Within harmonic transition-state theory on rev-vdW-DF2, the elementary step CH2C(CH)N* + * → CHC(CH)N* + H* on Mo(111) (remark: this method missed its lab check on barriers) is found to have a log10(kf/s⁻¹) at 200 °C of 5.5, a log10(kf/s⁻¹) at 300 °C of 6.8, a log10(kf/s⁻¹) at 400 °C of 7.7 and a log10 kb (s⁻¹ per site, unit coverages) at 300 °C of 3.8.

Within harmonic transition-state theory on rev-vdW-DF2, the reaction Ru(OH)* + H* → Ru* + H2O* on Ru/Si-terminated CsCl-type RuSi(110) (remark: this method missed its lab check on barriers; the saddle is only one stage's, and another may be higher; DFT didn't follow the whole path) is found to have a log₁₀(k1/s⁻¹), forward step, per site with θ = 1 for each adsorbed reactant, T = 200 °C of 2.0, a log₁₀(k1/s⁻¹), forward step, per site with θ = 1 for each adsorbed reactant, T = 300 °C of 3.8, a log₁₀(k1/s⁻¹), forward step, per site with θ = 1 for each adsorbed reactant, T = 400 °C of 5.1 and a log10 kb (s⁻¹ per site, unit coverages) at 300 °C of 9.4.

the elementary step CCHCH2CC* + * → CCHCHCC* + H* on Ru(0001) was studied in harmonic transition-state theory on optB88-vdW//rev-vdW-DF2 (remark: the same calculation in rev-vdW-DF2 missed its lab check on barriers), where its log10(kf/s⁻¹) at 200 °C equals 4.7, its log10(kf/s⁻¹) at 300 °C equals 6.1, its log10(kf/s⁻¹) at 400 °C equals 7.2 and its log10 kb (s⁻¹ per site, unit coverages) at 300 °C equals 4.1.

Within harmonic transition-state theory on optB88-vdW//rev-vdW-DF2, cleavage of CH2CCHC* into CH2C* and CHC* on PtSi(011) terminated by Si (axis convention b < a < c) (remark: the same calculation in rev-vdW-DF2 missed its lab check on barriers) is found to have a log10(kf/s⁻¹) at 200 °C of -2.4, a log10(kf/s⁻¹) at 300 °C of 0.6 and a log10(kf/s⁻¹) at 400 °C of 2.7.

Within harmonic transition-state theory on r²SCAN+rVV10//rev-vdW-DF2, the reaction AlH(CH3)Cl* → Al(CH3)Cl* + H* on Al-terminated Al3Ti(110) (remark: the same calculation in rev-vdW-DF2 missed its lab check on barriers) is found to have a log10(kf/s⁻¹) at 200 °C of 9.7, a log10(kf/s⁻¹) at 300 °C of 10.5, a log10(kf/s⁻¹) at 400 °C of 11.0, a log10 kb (s⁻¹ per site, unit coverages) at 300 °C of 10.2 and a reactive sticking coefficient at 300 °C (log10) of 0.0.

the reaction Rh(C2H4)(Cp)* → Rh(Cp)* + C2H4* on Rh(111) was studied in harmonic transition-state theory on optB88-vdW//rev-vdW-DF2 (remark: the same calculation in rev-vdW-DF2 missed its lab check on barriers), where its log10(kf/s⁻¹) at 200 °C equals 7.9, its log10(kf/s⁻¹) at 300 °C equals 8.7, its log10(kf/s⁻¹) at 400 °C equals 9.3 and its log10 kb (s⁻¹ per site, unit coverages) at 300 °C equals 6.0.

the reaction C6H6* → cyclo[CCHCHCHCHCH]* + H* on Si-terminated C54-TiSi2(111) was studied in harmonic transition-state theory on RPBE//rev-vdW-DF2 (remark: the reactant is unbound in this method, so this means little), where its log10(kf/s⁻¹) at 200 °C equals 0.3, its log10(kf/s⁻¹) at 300 °C equals 2.3 and its log10(kf/s⁻¹) at 400 °C equals 3.8.

Within harmonic transition-state theory on r²SCAN+rVV10//rev-vdW-DF2, *ScCl3 + *H → *ScCl2 + *HCl on the mixed Al/Sc-terminated Al3Sc(111) surface (remark: the same calculation in rev-vdW-DF2 missed its lab check on barriers; no saddle, and the path may rise further) is found to have a log₁₀(k1/s⁻¹), forward step, per site with θ = 1 for each adsorbed reactant, T = 200 °C of -13.1, a log₁₀(k1/s⁻¹), forward step, per site with θ = 1 for each adsorbed reactant, T = 300 °C of -8.2, a log₁₀(k1/s⁻¹), forward step, per site with θ = 1 for each adsorbed reactant, T = 400 °C of -4.8 and a log10 kb (s⁻¹ per site, unit coverages) at 300 °C of 12.6.

the reaction SiI3N(C(CH3)(NCH3))(CH3)* → Me-amd* + SiI3* on Si-terminated IrSi(011) (axes b < a < c) (Me-amd: N,N'-dimethylacetamidinate) was studied in harmonic transition-state theory on r²SCAN+rVV10//rev-vdW-DF2 (remark: the same calculation in rev-vdW-DF2 missed its lab check on barriers; a lower, chelated state may have been missed; the path may rise further; a lower path, on which other bonds change too, may exist; only an estimate, as no saddle converged; further bonds break past the saddle), where its log10(kf/s⁻¹) at 200 °C equals 6.9, its log10(kf/s⁻¹) at 300 °C equals 7.9 and its log10(kf/s⁻¹) at 400 °C equals 8.6.

Within harmonic transition-state theory on rev-vdW-DF2, the elementary step NHNH* + * → NHN* + H* on Ir(211) (remark: this method missed its lab check on barriers) is found to have a log10(kf/s⁻¹) at 200 °C of 2.5, a log10(kf/s⁻¹) at 300 °C of 4.4, a log10(kf/s⁻¹) at 400 °C of 5.7, a log10 kb (s⁻¹ per site, unit coverages) at 300 °C of 2.0 and a reactive sticking coefficient at 300 °C (log10) of 0.0.

Within harmonic transition-state theory on r²SCAN+rVV10//rev-vdW-DF2, the elementary step COH* + * → CO* + H* on Ni(111) (remark: the same calculation in rev-vdW-DF2 missed its lab check on barriers) is found to have a log10(kf/s⁻¹) at 200 °C of 3.2, a log10(kf/s⁻¹) at 300 °C of 4.9, a log10(kf/s⁻¹) at 400 °C of 6.0 and a log10 kb (s⁻¹ per site, unit coverages) at 300 °C of -5.3.

Within harmonic transition-state theory on RPBE//rev-vdW-DF2, the reaction WOCl4* + Al* → WOCl3* + AlCl* on W(110) (remark: the barrier may be too low, as DFT didn't follow the whole path) is found to have a log₁₀(k1/s⁻¹), forward step, per site with θ = 1 for each adsorbed reactant, T = 200 °C of 8.8, a log₁₀(k1/s⁻¹), forward step, per site with θ = 1 for each adsorbed reactant, T = 300 °C of 9.6, a log₁₀(k1/s⁻¹), forward step, per site with θ = 1 for each adsorbed reactant, T = 400 °C of 10.1 and a log10 kb (s⁻¹ per site, unit coverages) at 300 °C of -5.7.